According to rev-vdW-DF2//r2SCAN+rVV10, tetrakis(dimethylamido)titanium adsorbed on a full inhibitor layer of bis(dimethylamino)dimethylsilane (bound by SiMe2(NMe2)2 + H* → SiC4H12N* + C2H7N; 2.1 per nm²) on amorphous SiO2 with 4.1 OH/nm² (slab cell with a surface area of 1.45 nm²) (remark: not checked against measurements; one patch of a glass that a learned potential made; the slab has a lower form) has a molecular adsorption energy (negative if bound) of -0.63 eV. At the rev-vdW-DF2//r2SCAN+rVV10 level, TiCl4 adsorbed on a full inhibitor layer of acetic acid (bound by AcOH + NH2* → C2H3O2* + NH3; 4.3 per nm²), less one molecule per cell, on amorphous Si3N4 with surface densities of 4.3 NH2 and 4.3 NH per nm² (slab cell with a surface area of 1.16 nm²) (remark: not checked against measurements; one patch of a glass that a learned potential made; the slab has a lower form) shows a molecular adsorption energy (negative if bound) of -1.14 eV. According to optB88-vdW//r2SCAN+rVV10, MoCl5 adsorbed on a full inhibitor layer of butylphosphonic acid (bound by BuPO3H2 + OH* → PC4H10O3* + H2O; 3.3 per nm²) on amorphous HfO2 with 6.7 OH/nm² (slab cell with a surface area of 1.19 nm²) (remark: not checked against measurements; one patch of a glass that a learned potential made; the adsorbed precursor has a lower state, perhaps behind a barrier) has a molecular adsorption energy (negative if bound) of -0.76 eV. According to optB88-vdW//r2SCAN+rVV10, WCl5 adsorbed on a full inhibitor layer of butanethiol (bound by BuSH → C4H9* + S* + ½ H2; 2.7 per nm²) on bare W(110) (1.48 nm² cell) (remark: not checked against measurements; it binds more strongly between the inhibitors; the adsorbed precursor is ionized, so this holds only at about one per cell) has a molecular adsorption energy (negative if bound) of -1.53 eV. At the ωB97M-V//r2SCAN+rVV10 level, H2 adsorbed on a full inhibitor layer of (dimethylamino)trimethylsilane (bound by SiMe3(NMe2) + H* → SiC3H9* + C2H7N; 2.7 per nm²) on amorphous WO3 with 4.1 OH per nm² (a model of tungsten's native oxide) (1.46 nm² cell) (remark: r2SCAN+rVV10 missed its lab check on layers' densities and losses; one patch of a glass that a learned potential made) shows a molecular adsorption energy (negative if bound) of -0.09 eV. According to optB88-vdW//r2SCAN+rVV10, bis(2,4-dimethylpentadienyl)ruthenium adsorbed on a full inhibitor layer of acetylacetone (enol) (bound by Hacac → C5H7O2* + ½ H2; 2.5 per nm²), less one molecule per cell, on clean Ru(0001) surface (slab cell with a surface area of 1.57 nm²) (remark: not checked against measurements) has a molecular adsorption energy (negative if bound) of -1.20 eV. According to r2SCAN+rVV10, MoO2Cl2 adsorbed on a full inhibitor layer of benzotriazole (bound by benzotriazole → C6H4N3* + ½ H2; 5.0 per nm²), less one molecule per cell, on bare TiN(100) surface (slab cell with a surface area of 1.78 nm²) (remark: not checked against measurements; it binds more strongly between the inhibitors; its electronic state is in doubt) has a molecular adsorption energy (negative if bound) of -0.44 eV. According to r2SCAN+rVV10, methoxo(methyl)bis(methylcyclopentadienyl)hafnium adsorbed on a full inhibitor layer of pyridine (bound by pyridine → C5H4N* + ½ H2; 4.7 per nm²) on clean Cu(111) surface (slab cell with a surface area of 1.48 nm²) (remark: not checked against measurements) has a molecular adsorption energy (negative if bound) of -0.71 eV.